Calculations on an unsupported 5-cation-layer ZrO₂ (100) slab cleaved from the antipolar Pbca phase (indexed on a 10.1 × 5.3 × 5.1 Å cell, bare) with PBEsol on r²SCAN+rVV10 geometries (remark: not checked against measurements) yield an energy of the crystal that it was cut from relative to the bulk monoclinic (P21/c) phase of 41.0 meV per cation.

With r²SCAN on r²SCAN+rVV10 geometries, we obtain for a free-standing (101) film of 2 cation layers cut from tetragonal (P42/nmc) HfO2 (indexed on a 3.6 × 3.6 × 5.2 Å cell, with 4 H2O taken up on each face per 45 Å² cell) (remark: not checked against measurements) an energy of the crystal that it was cut from relative to the bulk monoclinic (P21/c) phase of 147.5 meV per cation.

With r²SCAN+rVV10, we obtain for a Pca2_1 Hf₀.₅Zr₀.₅O₂ (111) slab in vacuum (5 cation layers) (polar axis c, Hf and Zr in alternate planes, 1×2 cell, with 1 × (F⁻ added on the positive face and O replaced by F on the negative face) per 91 Å² cell) (remark: not checked against measurements) an energy of the crystal that it was cut from relative to the bulk monoclinic (P21/c) phase of 38.7 meV per cation, a vacuum level at the polarization's positive face minus that at its negative face of -0.58 eV and a change in ionisation energy from the bare film (from the bulk band edge, mean of both faces) of 0.15 eV.